DFT results

reaction CoCp2* → Co(Cp)* + (Cp)* on Co/Si-terminated CoSi(100) precovered with 5.1 CH3 per nm², 1.56 nm² of surface per periodic cell / RPBE//rev-vdW-DF2 (remark: a lower path may have been missed; DFT didn't follow the whole path; the reactant is unbound in this method, so this means little) / forward activation barrier from the adsorbed reactant 2.32 eV
the reaction CN* → C* + N* on Si-terminated HfSi(210) (axes b < c < a) / rev-vdW-DF2 (remark: this method missed its lab check; the surface itself rearranges) / forward activation barrier from the adsorbed reactant 0.79 eV
surface reaction CCHCH2O_ads → CH2CHC_ads + O_ads on single-crystal Pt(111) / RPBE//rev-vdW-DF2 / forward activation barrier from the adsorbed reactant 1.17 eV
CH2CHCC* → CHCHCC* + H* on Al/Ru-terminated RuAl(110) / r²SCAN+rVV10//rev-vdW-DF2 (remark: the same calculation in rev-vdW-DF2 missed its lab check; the slab's lower magnetic state isn't used) / forward activation barrier from the adsorbed reactant 0.22 eV
reaction cyclo[C(CH3)(NCH3)N(CH3)Si]* → SiC(CH3)(NCH3)2* on Ni/Si-terminated NiSi(010) (axes b < a < c) / rev-vdW-DF2 (remark: this method missed its lab check; a bond is so stretched that an adsorbate may be little more than its pieces; the barrier may be far too high, as the path may not begin at the reactant's lowest pose) / forward activation barrier from the adsorbed reactant 0.53 eV
reaction Rh(acac)(cod)* → Rh(cyclo[CCH2CH2CHCHCH2CH2CH])(acac)* + H* on Rh(211) precovered with 4.5 Si per nm², 1.78 nm² cell, acac: acetylacetonate, cod: 1,5-cyclooctadiene / optB88-vdW//rev-vdW-DF2 (remark: the same calculation in rev-vdW-DF2 missed its lab check on clean surfaces' barriers) / forward activation barrier from the adsorbed reactant 0.70 eV / transition-state level on the energy profile, with the gas-phase reactant as zero -2.49 eV
the reaction CH3OH* → CH2OH* + H* on Al-terminated Ni2Al3(10-11) / RPBE//rev-vdW-DF2 / forward activation barrier from the adsorbed reactant 1.51 eV / transition-state level on the energy profile, with the gas-phase reactant as zero 1.05 eV
cleavage of adsorbed SiH4 to adsorbed SiH3 plus adsorbed H on Ru/Si-terminated CsCl-type RuSi(110) precovered to 3.1 PF3 per nm², 0.97 nm² of surface per periodic cell / r²SCAN+rVV10//rev-vdW-DF2 (remark: the same calculation in rev-vdW-DF2 missed its lab check on clean surfaces' barriers) / forward activation barrier from the adsorbed reactant 0.29 eV / reverse activation barrier from the separately adsorbed products 0.52 eV / transition-state level on the energy profile, with the gas-phase reactant as zero -1.09 eV / ΔETS relative to the clean surface (gas-phase reference for both) 0.24 eV
elementary step NbF5* → NbF4* + F* on the Si-terminated (10-12) surface of NbSi2 at a preadsorbed Si coverage of 13.7 nm⁻², 1.53 nm² of surface per periodic cell / RPBE//rev-vdW-DF2 (remark: a ligand has nearly left the adsorbed molecule; the layer has a lower arrangement that the search missed; the top lies below the separated reactants or products) / forward activation barrier from the adsorbed reactant -0.04 eV
decomposition of surface-bound SiH2I2 to surface-bound SiH2I and I on Si-terminated IrSi(011) (b < a < c) bearing an Si precoverage of 7.6 per nm², 1.57 nm² of surface per periodic cell / optB88-vdW//rev-vdW-DF2 (remark: the same calculation in rev-vdW-DF2 missed its lab check on clean surfaces' barriers; DFT didn't follow the whole path) / forward activation barrier from the adsorbed reactant 0.12 eV / transition-state level on the energy profile, with the gas-phase reactant as zero -0.58 eV
reaction SiH3CH3* → CH3* + SiH3* on Ni-terminated δ-Ni2Si(100) (axes b < a < c) precovered with 2.9 PF3 per nm², 1.05 nm² of surface per periodic cell / r²SCAN+rVV10//rev-vdW-DF2 (remark: the same calculation in rev-vdW-DF2 missed its lab check on clean surfaces' barriers; it may split as it lands; the barrier may be too high, as the path starts above the reactants' lowest state; the layer rearranges into a higher form than its reference, and a lower one may exist) / forward activation barrier from the adsorbed reactant 1.30 eV
SiH3Cl* → SiH2Cl* + H* on the Si-terminated CoSi2(111) surface with 3.4 acac/nm² preadsorbed, 1.49 nm² cell, acac: acetylacetonate / RPBE//rev-vdW-DF2 (remark: the layer has a lower arrangement that the search missed; a lower path, on which other bonds change too, may exist; a lower path may have been missed; DFT didn't follow the whole path; the reactant is unbound in this method, so this means little) / forward activation barrier from the adsorbed reactant 2.00 eV
elementary step (CH3)2NNH2* → CH3N(CH2)NH2* + H* on Cl-covered Mo(110) with 8.0 preadsorbed Cl atoms per nm², 1.12 nm² of surface per periodic cell / r²SCAN+rVV10//rev-vdW-DF2 (remark: the same calculation in rev-vdW-DF2 missed its lab check on clean surfaces' barriers; the layer rearranges into a higher form than its reference, and a lower one may exist; the barrier may be too high, as the path starts above the reactants' lowest state) / forward activation barrier from the adsorbed reactant 1.03 eV
CH3CH(CH3)OH(ads) → CH3CH(CH2)OH(ads) + H(ads) on MeCp-covered Ru(0001) (1.9 MeCp/nm²), 1.59 nm² of surface per periodic cell / optB88-vdW//rev-vdW-DF2 (remark: the same calculation in rev-vdW-DF2 missed its lab check on clean surfaces' barriers) / forward activation barrier from the adsorbed reactant 0.88 eV
the reaction Si3H8* → SiH3SiHSiH3* + H* on Si-terminated Mo3Si(110) precovered with 3.7 N(CH3)2 per nm², 1.35 nm² cell / optB88-vdW//rev-vdW-DF2 (remark: the same calculation in rev-vdW-DF2 missed its lab check on clean surfaces' barriers; the layer rearranges into a higher form than its reference, and a lower one may exist; an adsorbate has partly split; the search may have missed a lower arrangement of the layer) / forward activation barrier from the adsorbed reactant 0.17 eV / reverse activation barrier from the separately adsorbed products 0.59 eV
reaction Al(iPr-amd)I2* → AlI2* + iPr-amd* on Al/Cu-terminated θ-CuAl2(101), iPr-amd: N,N'-diisopropylacetamidinate / RPBE//rev-vdW-DF2 (remark: the reactant is unbound in this method, so this means little) / forward activation barrier from the adsorbed reactant 0.27 eV